Simulation summary

According to SG4, a (110)-oriented film of La2AlSi (≈10-Å-thick layer, indices in the ordered crystal's lattice basis) has a calculated band gap E_g of 0.00 eV. At the MS-B86bl level, SrNi2Ge (R-3m) shows a calculated band gap E_g of 0.00 eV. According to HSEsol, rhombohedral HgGa4As4S (R3m, no. 160) has a calculated band gap E_g of 0.99 eV. At the HISS level, tetragonal CaAu4Ag2 (I4/mmm, no. 139) shows a calculated band gap E_g of 0.00 eV. According to HSE06, the (10-10) surface of Pd6SiSb2 (P-62m) (18.1 Å film) has a calculated band gap E_g of 0.00 eV. At the vdW-DF3-opt1 level, monoclinic MgLaAu2Zn2 (C2/m, no. 12) shows a calculated band gap E_g of 0.00 eV. At the r2SCAN+rVV10 level, tetragonal YZnRhGe2(100) (I-4m2, no. 119) (film thickness 6.0 Å) shows a calculated band gap E_g of 0.00 eV. At the PBEsol level, rhombohedral CaZn3RuO6 (R-3c, no. 167) shows a calculated band gap E_g of 0.00 eV. According to HSE06, Na2RaSnSe4 (I-42m) has a calculated band gap E_g of 2.79 eV. According to r2SCAN, the (110) surface of HfTiPdCu (P4mm) (4.5 Å film) has a calculated band gap E_g of 0.00 eV. At the r2SCAN+rVV10 level, orthorhombic ordered Ba0.5Ca0.5O(010) (Pnma, no. 62) (film thickness 7.3 Å) shows a calculated band gap E_g of 1.85 eV. According to PBEsol, triclinic CuAg3Nb4O12 (P1, no. 1) has a calculated band gap E_g of 0.87 eV. According to PBEsol, V2MnGeN (I4/mcm) has a calculated band gap E_g of 0.00 eV. At the HSE06 level, In2Se (P63/mmc) shows a calculated band gap E_g of 0.00 eV. At the sX-LDA level, tetragonal KScTe4 (P4/nbm, no. 125) shows a calculated band gap E_g of 0.19 eV. According to r2SCAN, tetragonal LaIrPtSi2(100) (P4/nmm, no. 129) (film thickness 4.2 Å) has a calculated band gap E_g of 0.00 eV. At the HSE06 level, monoclinic SrZn2Sn2(010) (P2_1/m, no. 11) (film thickness 9.0 Å) shows a calculated band gap E_g of 0.00 eV. At the PBEsol level, orthorhombic Sr2FePtSn6 (Amm2, no. 38) shows a calculated band gap E_g of 0.00 eV. At the HSE12 level, trigonal BaLa2Se3(10-10) (P-3m1, no. 164) (film thickness 11.3 Å) shows a calculated band gap E_g of 0.00 eV. At the r2SCAN level, cubic MgLaYAl (F-43m, no. 216) shows a calculated band gap E_g of 0.00 eV. At the PBEsol level, rhombohedral CsBiSTe (R3m, no. 160) shows a calculated band gap E_g of 1.29 eV. At the rev-vdW-DF2 level, monoclinic ordered Cd0.8Zn0.2Te(010) (Cm, no. 8) (film thickness 4.5 Å) shows a calculated band gap E_g of 2.02 eV. When Cd0.8Zn0.2Te (alloy, F-43m) is measured, the optical gap is 1.57 eV (300 K, transmission cut-on energy, optical transmission). At the OFR2 level, tetragonal SrMg4 (I4/m, no. 87) shows a calculated band gap E_g of 0.00 eV. At the MS1 level, orthorhombic ordered InP0.5As0.5(100) (Pmn2_1, no. 31) (film thickness 10.6 Å) shows a calculated band gap E_g of 1.15 eV. At the r2SCAN+SOC level, hexagonal TaMo2CN2(11-20) (P-6m2, no. 187) (film thickness 7.2 Å) shows a calculated band gap E_g of 0.00 eV. At the r2SCAN level, the (100) surface of GaAlAs2 (Imm2) (9.3 Å film) (remark: doubtful: the gap is so narrow that the bands may be crossed or inverted) shows a calculated band gap E_g of 0.14 eV. At the HSE06 level, the (10-10) surface of Pd2AgZn6 (P-62m) (6.4 Å film) shows a calculated band gap E_g of 0.00 eV. At the M06-HF level, monoclinic Ag3TeSeS2F (Cm, no. 8) shows a calculated band gap E_g of 7.11 eV. According to HSEsol, tetragonal WS2O (P4/mmm, no. 123) has a calculated band gap E_g of 0.00 eV. At the PBEsol level, InGa3AsSb3 (Amm2) shows a calculated band gap E_g of 0.00 eV. At the r2SCAN level, trigonal Ga3Al2SbN3As3(10-10) (P31m, no. 157) (film thickness 15.4 Å) (remark: doubtful: the cells may differ in a second way, such as a distortion that only some of them made, so their differences needn't come from the stated change) shows a calculated band gap E_g of 0.37 eV. At the HSE06 level, cubic Sr2AgBi(110) (Fm-3m, no. 225) (film thickness 11.2 Å) shows a calculated band gap E_g of 0.24 eV.